rMGGAC gives Li$_2$YSbTeSe$_3$ (Pm, #6) a hole conductivity effective mass (directional harmonic mean) of 0.361 m_e.
GGA-PBEsol gives CdZn$_5$S$_4$Se$_2$ (P3m1, #156) a hole conductivity effective mass (directional harmonic mean) of 0.410 m_e, a shear modulus (VRH average) of 28.27 GPa, a VRH-averaged elastic modulus E of 74.66 GPa, a single-crystal elastic constant C11 of 107.7 GPa and a single-crystal elastic constant C12 of 51.89 GPa.
r2SCAN+SOC gives AgTlSiSe$_4$ (I$\bar{4}$, #82) a hole conductivity effective mass (directional harmonic mean) of 0.358 m_e.
GGA-PBEsol predicts that bismuth vanadium tetraoxide (C2/m, #12) has a hole conductivity effective mass (directional harmonic mean) of 1.706 m_e.
DFT-LDA predicts that ordered Mg$_{0.4}$Cd$_{0.2}$Zn$_{0.4}$Te (I$\bar{4}$m2, #119) has a hole conductivity effective mass (directional harmonic mean) of 0.260 m_e.
r²SCAN predicts that La$_4$Y$_2$O$_9$ (P3m1, #156) (remark: doubtful) has a hole conductivity effective mass (directional harmonic mean) of 5.110 m_e.
mTASK gives KBrCl2 (P63/mmc) (remark: doubtful) a hole conductivity effective mass (directional harmonic mean) of 3.042 m_e.
BLYP+D3(BJ) gives Cd$_4$Mg$_2$Se$_5$Te (Cm, #8) a hole conductivity effective mass (directional harmonic mean) of 0.354 m_e.
r²SCAN predicts that HfPb$_2$GeO$_8$ (Pmmm, #47) has a hole conductivity effective mass (directional harmonic mean) of 2.217 m_e.
r²SCAN predicts that ordered AlAs$_{0.5}$Sb$_{0.5}$ (P3m1, #156) has a hole conductivity effective mass (directional harmonic mean) of 0.262 m_e.
r2SCAN+D3(BJ) gives K2ZnGeO4 (I-4) a hole conductivity effective mass (directional harmonic mean) of 2.370 m_e.
r2SCAN+SOC predicts that YSbS$_3$ (P2$_1$/m, #11) has a hole conductivity effective mass (directional harmonic mean) of 0.731 m_e.
GGA-PBEsol predicts that ordered Ga$_2$Si$_{0.5}$Ge$_{0.5}$Se (I$\bar{4}$, #82) has a hole conductivity effective mass (directional harmonic mean) of 0.128 m_e, a shear modulus (VRH average) of 33.29 GPa, a VRH-averaged elastic modulus E of 84.21 GPa, a maximum zone-centre phonon frequency ω$_{max}$ of the modelled cell of 385.3 cm-1, a mixing enthalpy with respect to I$\bar{4}$2d Ga$_2$SiSe and I$\bar{4}$2d Ga$_2$GeSe of 0.423 meV atom⁻¹ and a Poisson's ratio (Voigt–Reuss–Hill average) of 0.265.
HSE predicts that Na$_2$TlSbSe$_4$ (I$\bar{4}$2m, #121) (remark: doubtful) has a hole conductivity effective mass (directional harmonic mean) of 0.833 m_e.
DFT-LDA predicts that diindium pentatelluride(I) has a hole conductivity effective mass (directional harmonic mean) of 1.206 m_e.
r²SCAN gives Ba2NI (R-3m) a hole conductivity effective mass (directional harmonic mean) of 1.567 m_e.
GGA-PBEsol gives ordered Rb$_{0.5}$Na$_{0.5}$TlBr$_{0.5}$Cl$_{1.5}$ (Pm, #6) (remark: doubtful) a hole conductivity effective mass (directional harmonic mean) of 1.609 m_e.
GGA-PBEsol predicts that CsTl2InBr4 (P2/m) (remark: doubtful) has a hole conductivity effective mass (directional harmonic mean) of 0.373 m_e.
r²SCAN predicts that CsHI2 (I4/mcm) has a hole conductivity effective mass (directional harmonic mean) of 0.971 m_e.
vdW-DF2 gives CsNCO (R3m, #160) (remark: doubtful) a hole conductivity effective mass (directional harmonic mean) of 2.996 m_e.
HSE gives KCuGaBO$_4$ (I$\bar{4}$, #82) (remark: doubtful) a hole conductivity effective mass (directional harmonic mean) of 3.771 m_e.
GGA-PBEsol gives ordered Rb$_{0.5}$K$_{0.5}$MgAs (P4mm, #99) a hole conductivity effective mass (directional harmonic mean) of 0.599 m_e, a shear modulus (VRH average) of 17.94 GPa, a VRH-averaged elastic modulus E of 44.08 GPa, a single-crystal elastic constant C11 of 67.07 GPa and a single-crystal elastic constant C12 of 8.59 GPa.
HSE gives Cd$_4$SO$_3$ (P$\bar{4}$3m, #215) a hole conductivity effective mass (directional harmonic mean) of 0.364 m_e.
r2SCAN+D3(BJ) predicts that Na2CdHfSe2Te2 (Fmm2) (remark: doubtful) has a hole conductivity effective mass (directional harmonic mean) of 0.916 m_e.